Computed values

Task: estimate the r2SCAN result for Sc2Ni17C3 (R-3m, no. 166).
Answer: d_NN(Ni–C) 1.79 Å, nearest-neighbour Ni–Ni distance 2.37 Å and d_NN(Sc–C) 2.40 Å

Q: What does r2SCAN give for Na4TlRh3O8 (R-3m, no. 166)?
A: The formation energy per atom is -1.29 eV/atom.

Task: estimate the r2SCAN result for Ba3RhAg (P2_1/m, no. 11).
Answer: average Bader volume per Ba atom 36.7 Å³, average Bader volume per Rh atom 39.0 Å³ and average Bader volume per Ag atom 50.7 Å³

Q: What does r2SCAN give for CaFe2Si2 (I4/mmm)?
A: The fractional change in magnetic moment per fractional change in volume is 1.33 and the bulk modulus (K) is 93.3 GPa.

Q: What does r2SCAN give for Ca2HfTiP4 (P2/m, no. 10)?
A: The formation energy per atom is -1.35 eV/atom.

Task: estimate the r²SCAN+U shifted to the HSE06 gap result for Ba3CoSb2O9 (P-3m1, no. 164).
Answer: refractive index at 589 nm (E ⊥ c) 2.15 and refractive index for 589 nm light polarised parallel to the c-axis 2.17

Task: estimate the r2SCAN result for Ba2Mg17 (R-3m, no. 166).
Answer: width of the hyperbolic region 0.00 eV and average interband dielectric loss factor ε″ over the 800–2500 nm band 52

Q: What does r2SCAN give for MnGe (P6_3/mmc, no. 194)?
A: The L* is 76, the CIE a* is -2, the color parameter b* is 1 and the colour coordinate C* (CIELAB) is 2.

Q: What does r2SCAN give for Ti2NiZn (P4/mmm)?
A: The Re(ε) at 633 nm is 3.8 and the imaginary dielectric function ε_2(633 nm) is 18.

Task: estimate the r2SCAN result for Fe6NiIr (Cmmm).
Answer: Re(ε) at 633 nm -2.3 and imaginary dielectric function ε_2(633 nm) 21

Task: estimate the r²SCAN+rVV10 result for AgMg2GaTe4 (I-42m, no. 121).
Answer: occupied Te 5s band centre relative to the VBM -10.70 eV, 5p-projected electron count per Te site in the occupied bands 4.9 and occupied Te 5p band centre relative to the VBM -2.09 eV

Q: What does r2SCAN give for Ti4Rh2In5 (P2/m, no. 10)?
A: The fractional change in magnetic moment per fractional change in volume is -1.70 and the bulk modulus (K) is 108 GPa.

Task: estimate the r2SCAN result for SrRh4As3 (P4/mmm).
Answer: Drude plasma energy ħΩ_p 3.67 eV, RMS Fermi velocity 5.11 ×10⁵ m/s, ρλ 19.0 ×10⁻¹⁶ Ω m², lowest plasma frequency ω_p 3.12 eV, Drude plasma energy (maximum over directions) 3.91 eV and ρλ product along the best axis 16.1 ×10⁻¹⁶ Ω m²

Task: estimate the r2SCAN result for YAg2ScS4 (P2/m, no. 10).
Answer: mean atoms-in-molecules (AIM) charge on Ag 0.52 e, mean atoms-in-molecules (AIM) charge on Y 2.02 e, mean atoms-in-molecules (AIM) charge on Sc 1.89 e and mean atoms-in-molecules (AIM) charge on S -1.23 e

Q: What does GW (G0W0 from r²SCAN) give for Na2CdSnS4 (I-4)?
A: The calculated minimum direct energy gap is 3.60 eV, the QP renormalization factor Z_VBM is 0.76, the Z(CBM) is 0.81, the calculated band gap including spin-orbit coupling is 3.59 eV and the calculated lowest direct energy gap with spin–orbit effects is 3.59 eV.

Task: estimate the r²SCAN+rVV10 result for ZrTeS2 (P2_1/m, no. 11).
Answer: effective mass of electrons in the layer plane 0.14 m_0, n-type DOS effective mass 0.57 m_0, conduction band effective density of states N_c at room temperature 1.1e+19 cm^-3, energy difference between the first and second conduction bands 0.46 eV, effective mass of a hole (m*_h) 0.45 m_0 and in-plane hole effective mass 0.34 m_0

Q: What does r2SCAN give for PdAgGa4 (Fddd, no. 70)?
A: The 4d-projected electron count per Pd site in the occupied bands is 9.2, the DOS-weighted average of E − E_F over occupied Pd 4d states is -3.84 eV, the 4d-projected electron count per Ag site in the occupied bands is 9.6, the DOS-weighted average of E − E_F over occupied Ag 4d states is -5.90 eV, the 4s-projected electron count per Ga site in the occupied bands is 1.2 and the DOS-weighted average of E − E_F over occupied Ga 4s states is -6.48 eV.

Q: What does r²SCAN+rVV10 give for RuRhSb6 (C2/m, no. 12)?
A: The volume is 25.0 Å³/atom.

Q: What does r²SCAN+rVV10 give for Ag2InSnTe4 (I-42m, no. 121)?
A: The interband ε_2 at 0.5 eV is 0.00, the interband ε_2 at 0.75 eV is 0.23, the interband ε_2 at 1 eV is 12, the interband ε_2 at 1.25 eV is 6.3, the interband ε_2 at 1.5 eV is 4.5 and the interband ε_2 at 2 eV is 3.6.

Task: estimate the r2SCAN result for CdPdPt2O6 (Cmmm, no. 65).
Answer: distance to the convex hull 0.0 meV per atom, cohesive energy E_c 4.21 eV/atom, density ρ 10.02 g/cm^3 and DFT+SOC formation energy -0.865 eV/atom

Task: estimate the r2SCAN result for Zr2MnPt (P4/mmm, no. 123).
Answer: formation energy per atom -0.56 eV/atom

Task: estimate the r2SCAN result for Ti4AsN2 (Cmcm, no. 63).
Answer: Re(ε) at 633 nm -4.0 and imaginary dielectric function ε_2(633 nm) 22

Q: What does r2SCAN give for Zn3Ga12Al (P-1, no. 2)?
A: The 3p-projected electron count per Al site in the occupied bands is 1.9 and the DOS-weighted average of E − E_F over occupied Al 3p states is -4.38 eV.

Task: estimate the r2SCAN result for ScIrAl2 (Cmcm, no. 63).
Answer: elastic stiffness constant C44 62.3 GPa, elastic stiffness constant C55 92.8 GPa and elastic stiffness constant C66 38.4 GPa

Task: estimate the r2SCAN result for Zr2Ru3In (P4/mmm, no. 123).
Answer: mean atoms-in-molecules (AIM) charge on Zr 1.58 e, mean atoms-in-molecules (AIM) charge on Ru -1.20 e and mean atoms-in-molecules (AIM) charge on In 0.46 e

Task: estimate the r2SCAN result for the 99Ru Mössbauer spectrum of Y2Ru2Si2B (C2/m, no. 12).
Answer: Ru isomer shift δ (vs. Ru metal) -0.08 mm/s, ruthenium nuclear quadrupole coupling e²Qq 0.14 mm/s, V_zz(Ru) 1.79 ×10²¹ V/m² and EFG asymmetry (Ru) 0.69

Task: estimate the r2SCAN result for Sc2Cu2Zn (P4/mbm, no. 127).
Answer: modulus of rigidity (G) 33.2 GPa, Young's modulus 89.1 GPa, Poisson's ratio 0.34, density ρ 5.58 g/cm^3, bulk modulus (K) 93.2 GPa and elastic anisotropy index Aᵁ 0.14

Q: What does r2SCAN give for KRuInH6 (P312)?
A: The average Bader volume per K atom is 22.6 Å³, the average Bader volume per Ru atom is 17.2 Å³, the average Bader volume per In atom is 18.7 Å³ and the average Bader volume per H atom is 9.1 Å³.

Task: estimate the r2SCAN result for Zr5Ru19P12 (P-62m, no. 189).
Answer: d_NN(Ru–P) 2.23 Å and d_NN(Zr–P) 2.91 Å

Task: estimate the r2SCAN result for Ca2Pt4ZnSb3 (P-4m2, no. 115).
Answer: volume 21.5 Å³/atom

Q: What does HSE06 give for Li2PaCoH8 (P2/m, no. 10)?
A: The calculated energy gap is 0.00 eV.

Task: estimate the r2SCAN result for ScCo2RhC (P4/mmm).
Answer: interband ε_2 at 3 eV 16 and interband ε_2 at 5 eV 8.3